Computed values

zincite (zinc monoxide), Cu_Zn–Na_Zn pair, charge 0, spin 1, about Cs symmetry, nucleus: Zn with 4 O at 1.95 to 2.04 Å, 3.23 Å from the atom with the most spin, mean of 2 alike by DD-PBE0 on HSE06 geometries → C_Q(⁶⁷Zn) 12.3 MHz, site spin magnetisation (Voronoi-cell integration) 0.005 electrons